TPSS run on SnPb2Ge3 [I-4m2], +4.5% uniaxial strain along [100] finished: theoretical band gap = 0.00 eV
DFT-LDA run on trigonal Nb₂ZrSnS₈ [P3m1, trigonal], (0001) in-plane biaxial strain of +0.8% finished: theoretical band gap = 0.00 eV
GGA-PBEsol run on rhombohedral GeZrO₄ [R3̄m, rhombohedral] finished: hole conductivity effective mass (directional harmonic mean) = 1.395 m_0
GGA-PBE run on cubic YHF [F4̄3m, cubic], using the ScHF cell parameters finished: softest optical mode frequency at q = 0 (negative if unstable) = 405.8 cm⁻¹
PET-OMAD-S (machine-learned potential) run on rhombohedral Al₃Sc₃YN₇ [R3m, rhombohedral] finished: K_0 = 209 GPa
GGA-PBEsol run on tetragonal Cu₂NiCo [P4mm, tetragonal], (001) in-plane biaxial strain of -2.4% finished: magnetic moment per atom = 0.48 μB/atom
r²SCAN run on tetragonal Cd₂STe [P4/mmm, tetragonal] (remark: without LO-TO splitting) finished: maximum zone-center phonon frequency (no LO-TO splitting) = 168 cm⁻¹
GGA-PBE run on orthorhombic SnSi₃O₈ [Imm2, orthorhombic] finished: theoretical band gap = 3.37 eV
GGA-PBEsol run on cubic HfO₂ (remark: doubtful: it includes the strain energy of another functional's geometry) finished: enthalpy of formation = -3.55 eV atom⁻¹ [experimental value: HfO2 (monoclinic, P21/c): formation enthalpy -1144.7 kJ/mol (298 K)]
GW (G0W0@PBE) run on HgGeSe2 [Pmn21], +2.4% biaxial strain in the (001) plane finished: theoretical minimum direct band gap = 0.831 eV
r²SCAN run on rock-salt NdSe [Fm3̄m, cubic] finished: DOS near E_F (about ±0.2 eV) = 1.484 states/eV per atom, mean Fermi speed = 1.855 10⁵ m/s, DOS spin polarization near E_F = 79.86 %, largest local magnetic moment (spin contribution) = 3.380 μB [experimental value: ordered moment 1.57 μB (cubic, for Nd, 4.2 K)]
PBE0@PBE run on trigonal SiC [P3m1, trigonal], +1.5% equibiaxial strain in (0001), other strain components zero finished: theoretical band gap = 3.26 eV [experimental value: unstrained SiC (6H): band gap 3.0 eV (indirect, approximate)]
GGA-PBEsol run on trigonal ZnHgS₂ [P3m1, trigonal], (101̄0) in-plane biaxial strain of -1% finished: V/N = 22.0 A^3/atom
GGA-PBE run on monoclinic AlCo [P2/m, monoclinic] finished: unit cell dimension a = 4.092 Å, lattice constant b = 2.783 Å, unit-cell edge length c = 8.541 Å, calculated density = 5.948 g/cc, average distance from each atom to its closest neighbor = 2.459 Å, β (conventional cell) = 99.49 ° [experimental value: AlCo (B2, Pm-3m): density 6.14 g/cm³ (from lattice parameters)]
MACE-MPA-0 (machine-learned potential) run on rhombohedral ZnMg₃O₄ [R3̄m, rhombohedral] finished: energy relative to the Cmmm phase = 4.54 meV atom⁻¹
TPSS run on BeCd2 [Amm2] finished: DOS near E_F (about ±0.2 eV) = 0.262 states/eV per atom
GGA-PBE run on rhombohedral SnSi₄C₅ [R3m, rhombohedral], sheared by +4.5% between the [11̄00] and [0001] axes finished: hole conductivity effective mass (directional harmonic mean) = 0.613 m_0, energy relative to the unstrained structure = 9.172 meV atom⁻¹, shear stress component = 5.654 GPa
DFT-LDA run on trigonal Ba₂NF [P3̄m1, trigonal] finished: conduction-band effective mass = 0.61 m_0
GGA-PBEsol run on tetragonal TaYO₄ [P4̄m2, tetragonal] (remark: doubtful) finished: conduction-band effective mass = 0.66 m_0
GGA-PBE run on rhombohedral LuCs₃F₃Br₃ [R3m, rhombohedral], under an applied pressure of 1 GPa finished: conduction-band effective mass = 0.42 m_0
PET-OMAD-S (machine-learned potential) run on hexagonal Mo₃WN₄ [P6₃mc, hexagonal], under an applied pressure of 5 GPa finished: V/N = 9.7 A^3/atom
GGA-PBEsol run on monoclinic Cd₅Se₂Te₃ [C2/m, monoclinic] (remark: doubtful) finished: DOS near E_F (about ±0.2 eV) = 0.343 states/eV per atom
GGA-PBE run on tetragonal GaYN₂ [P4̄m2, tetragonal] finished: softest optical mode frequency at q = 0 (negative if unstable) = 159.7 cm⁻¹, orientationally averaged electronic relative permittivity ε_r,∞ = 7.133
PET-OMat-S (machine-learned potential) run on rhombohedral GaSc₄Y₂N₇ [R3m, rhombohedral] finished: c44 = 86.92 GPa, Poisson's ratio (Hill) = 0.273, longitudinal acoustic velocity (polycrystalline average) = 7.763 km s⁻¹, polycrystalline shear wave velocity = 4.338 km s⁻¹, Θ_D (elastic) = 625.0 K